| Crystal | Space group | Method | Plasma frequency ωp [eV] | Root mean square (RMS) electron velocity on the Fermi surface [×10⁵ m/s] | ρ0λ product [×10⁻¹⁶ Ω m²] | Smallest intraband plasma frequency [eV] | Maximum plasma frequency [eV] | ρλ product along the best axis [×10⁻¹⁶ Ω m²] |
|---|---|---|---|---|---|---|---|---|
| Ta2NbSe6 | C2/m, monoclinic | r2SCAN+rVV10 | 2.61 | 3.81 | 29.3 | 1.12 | 4.04 | 13.0 |
| W3O8 | Cmmm, orthorhombic | r2SCAN+U | 3.12 | 7.83 | 40.8 | 1.11 | 5.15 | 15.4 |
| Ca2Zn6Ga | P-3m1, trigonal | r²SCAN | 5.19 | 7.46 | 14.7 | 5.01 | 5.53 | 13.2 |
| Y4Ni3Pd | Pm, monoclinic | r²SCAN | 3.48 | 3.52 | 15.5 | 2.71 | 3.94 | 12.6 |
| CaAu4InGa2 | R-3m | r²SCAN | 5.89 | 8.81 | 13.3 | 3.71 | 6.72 | 10.8 |
| TaV2Te6 | C2/m, monoclinic | r2SCAN+rVV10 | 1.53 | 2.46 | 58.3 | 0.85 | 2.26 | 27.4 |
| In2Nb3S6 | R32, rhombohedral | r2SCAN+rVV10 | 2.12 | 3.73 | 42.0 | 0.59 | 2.57 | 28.8 |
| ZrVP | Pnma, orthorhombic | r²SCAN | 2.71 | 3.14 | 22.5 | 2.50 | 2.84 | 20.0 |